compound	symmetry	case	functional	remark	result	lab value
WVGeSi3	Amm2, #38	-	DFT-HSE06	-	density of states within about 0.2 eV of the Fermi level 0.260 states/eV per atom	-
EuPtSn2Si	I4mm, #107	-	LDA (VWN)	-	density of states within about 0.2 eV of the Fermi level 0.602 states/eV per atom; spin polarisation near the Fermi level 52.96 %; largest spin moment on one atom 6.734 μB	-
Mo2Si	I4/mcm	-	DFT-HSE06	-	density of states within about 0.2 eV of the Fermi level 0.558 states/eV per atom	-
1T-VSe2	P-3m1	-1% uniaxial strain along [0001]	MGGAC	-	density of states within about 0.2 eV of the Fermi level 0.517 states/eV per atom; mean Fermi velocity 2.017 10⁵ m/s; spin polarisation near the Fermi level 84.61 %; largest spin moment on one atom 1.374 μB	-
VMoPd	P4/nmm, #129	-	rMS-RPBEl	-	density of states within about 0.2 eV of the Fermi level 0.844 states/eV per atom	-
RuRh	P-6m2, #187	-	LDA+SOC	-	density of states within about 0.2 eV of the Fermi level 1.042 states/eV per atom; mean Fermi velocity 4.746 10⁵ m/s	-
Ta5Ru	Cmmm, #65	-	DFT-PBEsol	-	density of states within about 0.2 eV of the Fermi level 0.783 states/eV per atom; shear modulus (Hill average) 75.80 GPa; Young's modulus (Hill average) 204.9 GPa; Poisson's ratio (Hill average) 0.351; longitudinal speed of sound in a polycrystal 4.469 km/s; transverse speed of sound in a polycrystal 2.139 km/s	-
Mo2TiS3Se3	P3m1	-	r2SCAN+rVV10	-	density of states within about 0.2 eV of the Fermi level 0.404 states/eV per atom; shear modulus (Hill average) 31.88 GPa; Young's modulus (Hill average) 77.27 GPa; elastic constant C11 150.0 GPa; elastic constant C12 18.33 GPa; elastic constant C13 21.15 GPa	-
TiVP	P-62m, #189	-	DFT-HSE06	-	density of states within about 0.2 eV of the Fermi level 0.885 states/eV per atom	-
La2Y2PSbBi2	P2/m, #10	(100)-plane biaxial strain: -1.2%	DFT-PBEsol	-	density of states within about 0.2 eV of the Fermi level 0.179 states/eV per atom; energy relative to the unstrained cell 2.421 meV/atom; mean in-plane stress, positive in tension -1.066 GPa	-
NbO-type WN	-	-	DFT-PBEsol	-	density of states within about 0.2 eV of the Fermi level 0.288 states/eV per atom; Drude plasma energy (mean over directions) 5.608 eV; resistivity times mean free path, ρλ (mean over directions) 10.97 10⁻¹⁶ Ω m²	-
TiNi	P4/nmm, #129	-	r2SCAN+rVV10	-	density of states within about 0.2 eV of the Fermi level 1.198 states/eV per atom; mean Fermi velocity 2.009 10⁵ m/s	-
rock-salt InAs	Fm-3m, #225	+2% biaxial strain in (001), no Poisson relaxation	DFT-r2SCAN	-	density of states within about 0.2 eV of the Fermi level 0.576 states/eV per atom; mean Fermi velocity 7.677 10⁵ m/s; energy relative to the unstrained cell 9.957 meV/atom; mean in-plane stress, positive in tension 3.236 GPa	-
TiNb2Mo3	Cmm2, #35	(100)-plane biaxial strain: +3.6%	DFT-HSE06	-	density of states within about 0.2 eV of the Fermi level 0.809 states/eV per atom; energy relative to the unstrained cell 45.84 meV/atom; mean in-plane stress, positive in tension 11.72 GPa	-
HfTi3CN3	Pm-3m, #221	cell parameters taken from HfZr3CN3	DFT-PBEsol	-	density of states within about 0.2 eV of the Fermi level 0.439 states/eV per atom	-
Sc2ZrPd3	P4/mmm, #123	-	DFT (LDA)	-	density of states within about 0.2 eV of the Fermi level 0.806 states/eV per atom	-
W6PtAg	Pm-3, #200	cell parameters taken from Nb6PtAg	DFT-PBEsol	-	density of states within about 0.2 eV of the Fermi level 1.012 states/eV per atom	-
Mg2La2Pd	I4/mmm, #139	(001)-plane biaxial strain: +1.5%	r2SCAN+SOC	doubtful	density of states within about 0.2 eV of the Fermi level 0.737 states/eV per atom	-
Cu7Ge	Fm-3m, #225	[110]–[001] shear strain: +0.75%	DFT-HSE06	-	density of states within about 0.2 eV of the Fermi level 0.235 states/eV per atom; energy relative to the unstrained cell 0.173 meV/atom; shear stress 0.589 GPa	-
ZrTi2PtO	I4/mcm, #140	-	DFT-HSE06	-	density of states within about 0.2 eV of the Fermi level 0.536 states/eV per atom	-
ScPt2Ag	I4/mmm, #139	cell parameters taken from ScPt2Zn	HSE12s	-	density of states within about 0.2 eV of the Fermi level 0.242 states/eV per atom; mean Fermi velocity 8.202 10⁵ m/s	-
TaNb2MoP4	P3m1	on the lattice of TaW2MoP4	SCAN	-	density of states within about 0.2 eV of the Fermi level 0.296 states/eV per atom	-
VWRhPt	Pmmm	-	DFT-PBEsol	-	density of states within about 0.2 eV of the Fermi level 0.542 states/eV per atom; mean Fermi velocity 5.853 10⁵ m/s; shear modulus (Hill average) 165.3 GPa; Young's modulus (Hill average) 418.6 GPa; Poisson's ratio (Hill average) 0.266; longitudinal speed of sound in a polycrystal 5.745 km/s	-
Ni6InSb	P-6m2, #187	-	DFT-r2SCAN	-	density of states within about 0.2 eV of the Fermi level 0.669 states/eV per atom	-
MnTe2	P6_3/mmc, #194	-	DFT (LDA)	not the ground state	density of states within about 0.2 eV of the Fermi level 0.884 states/eV per atom; spin polarisation near the Fermi level -25.99 %; largest spin moment on one atom 3.166 μB; shear modulus (Hill average) 19.88 GPa; Young's modulus (Hill average) 50.43 GPa; elastic constant C11 77.09 GPa	MnTe2 (cubic, Pa-3): ordered moment = 5 μB (for Mn, 4.2 K)
Sc2NbZn	P4/mmm, #123	-3.6% biaxial strain in (100), no Poisson relaxation	PBEsol+SOC	-	density of states within about 0.2 eV of the Fermi level 0.898 states/eV per atom; mean Fermi velocity 2.996 10⁵ m/s	-
SrCu	Cmcm, #63	-	r2SCAN+D4	-	density of states within about 0.2 eV of the Fermi level 0.543 states/eV per atom; mean Fermi velocity 5.592 10⁵ m/s; Drude plasma energy (mean over directions) 4.348 eV; resistivity times mean free path, ρλ (mean over directions) 16.62 10⁻¹⁶ Ω m²	-
Ga4PBi3	R3m, #160	-	DFT (LDA)	-	density of states within about 0.2 eV of the Fermi level 0.119 states/eV per atom	-
V5Ga	Cmmm, #65	cell parameters taken from V5Si	DFT-r2SCAN	-	density of states within about 0.2 eV of the Fermi level 1.015 states/eV per atom	-
Sc2SiGe	Amm2	+2.25% shear strain between [010] and [001]	PBEsol+SOC	-	density of states within about 0.2 eV of the Fermi level 0.520 states/eV per atom; mean Fermi velocity 4.315 10⁵ m/s	-
Sr2K2NiO2Se2	I4/mmm, #139	-	DFT-PBEsol	-	density of states within about 0.2 eV of the Fermi level 0.516 states/eV per atom; spin polarisation near the Fermi level -79.00 %; largest spin moment on one atom 0.972 μB	-
Si4C3Ge	Pmm2, #25	-	v2-sregTM	-	density of states within about 0.2 eV of the Fermi level 0.102 states/eV per atom	-